| compound | space group | case | theory | remark | net magnetic moment μ [μB per atom] |
|---|---|---|---|---|---|
| MnPd4 | P-1 | +1% uniaxial strain along [010] | r²SCAN | - | 0.00 |
| D019 MoCo$_3$ | - | - | r²SCAN | - | 0.44 |
| MnFe$_3$Co$_3$Pt | #25 | (010) plane strained biaxially by +0.8% | r²SCAN | - | 2.26 |
| Li$_2$GaMnSe$_4$ | #10 | ferromagnetic (001) sheets with alternating magnetization | LDA | - | 0.00 |
| ScMnNi$_4$ | #216 | - | r²SCAN | - | 0.92 |
| DyLi2Pb | Fm-3m | on the lattice of DyPd2Pb | PBEsol+U | - | 1.02 |
| NbVF$_6$ | #225 | - | SCAN | not the ground state | 0.24 |
| CoCu2 | P-3m1 | - | PBEsol+SOC | - | 0.49 |
| FeS$_2$I | #12 | - | SOGGA | - | 0.00 |
| Hf$_2$TaTiO$_8$ | #21 | - | r²SCAN | - | 0.08 |
| CoCu$_3$ | #221 | uudd state | LDA | - | 0.00 |
| Cr$_3$PtN | #115 | - | r²SCAN+SOC | - | 0.00 |
| Hf$_2$Ni$_{21}$C$_6$ | #225 | - | GGA-PBE | - | 0.00 |
| CsNpAgS$_3$ | #63 | - | HSE | - | 0.50 |
| RbLiIrCl$_6$ | #163 | - | HSE | - | 0.11 |
| Cs$_4$IrS$_4$ | #12 | ε_[100] = -1.5%, uniaxial | GGA-PBEsol | not the ground state | 0.33 |
| Fe$_6$CoSi | #123 | (110) plane strained biaxially by +1.5% | GGA-PBEsol | - | 1.79 |
| VWFe | P4/nmm | - | WC | - | 0.53 |
| CuCl$_2$ | - | two-dimensional structure | HSE03 | - | 0.33 |
| MgV2P2O10 | C2/m | +2% uniaxial strain along [010] | rev-vdW-DF2+U | - | 0.13 |
| Y2CoRu2 | Immm | - | r²SCAN+rVV10 | - | 0.32 |
| MnPtCoGe | #216 | - | r²SCAN-L | - | 1.50 |
| Cu$_2$Ni$_2$TeO$_6$ | #12 | - | HSE | - | 0.36 |
| Ni$_7$Ge | #187 | (0001) plane strained biaxially by +2.4% | HSE | doubtful: the cell isn't fully relaxed | 0.70 |